Computed values

C14 Ir2Mg, relaxed using the r2SCAN functional
functional: r2SCAN + Boltzmann transport with a constant mean free path
remark: not checked against measurements
transverse orbital magnetoresistance Δρ/ρ (averaged over three axes, with field times mean free path at 100 T nm): 2.5 %
transverse orbital magnetoresistance Δρ/ρ (averaged over three axes, with field times mean free path at 1000 T nm): 44 %
longitudinal orbital magnetoresistance Δρ/ρ (averaged over three axes, with field times mean free path at 100 T nm): 1.1 %
longitudinal orbital magnetoresistance Δρ/ρ (averaged over three axes, with field times mean free path at 1000 T nm): 15 %

NbNiP (Pnma, #62), r2SCAN-relaxed structure, b < a < c
functional: r2SCAN with spin–orbit coupling + Boltzmann transport with a constant mean free path
remark: not checked against measurements
transverse orbital magnetoresistance Δρ/ρ (averaged over three axes, with field times mean free path at 100 T nm): 7.3 %
transverse orbital magnetoresistance Δρ/ρ (averaged over three axes, with field times mean free path at 1000 T nm): 190 %
longitudinal orbital magnetoresistance Δρ/ρ (averaged over three axes, with field times mean free path at 100 T nm): 3.3 %
longitudinal orbital magnetoresistance Δρ/ρ (averaged over three axes, with field times mean free path at 1000 T nm): 34 %

PdScSi (Pnma, #62), r2SCAN-relaxed structure, b < a < c
functional: r2SCAN with spin–orbit coupling + Boltzmann transport with a constant mean free path
remark: not checked against measurements
transverse orbital magnetoresistance Δρ/ρ (averaged over three axes, with field times mean free path at 100 T nm): 2.3 %
transverse orbital magnetoresistance Δρ/ρ (averaged over three axes, with field times mean free path at 1000 T nm): 62 %
longitudinal orbital magnetoresistance Δρ/ρ (averaged over three axes, with field times mean free path at 100 T nm): 0.82 %
longitudinal orbital magnetoresistance Δρ/ρ (averaged over three axes, with field times mean free path at 1000 T nm): 18 %

CrB-type PtZr, r2SCAN-relaxed structure, a < c < b
functional: r2SCAN with spin–orbit coupling + Boltzmann transport with a constant mean free path
remark: not checked against measurements; the lattice has imaginary phonons at 295 K in one or more functionals
transverse orbital magnetoresistance Δρ/ρ (averaged over three axes, with field times mean free path at 100 T nm): 1.2 %
transverse orbital magnetoresistance Δρ/ρ (averaged over three axes, with field times mean free path at 1000 T nm): 34 %
longitudinal orbital magnetoresistance Δρ/ρ (averaged over three axes, with field times mean free path at 100 T nm): 0.49 %
longitudinal orbital magnetoresistance Δρ/ρ (averaged over three axes, with field times mean free path at 1000 T nm): 11 %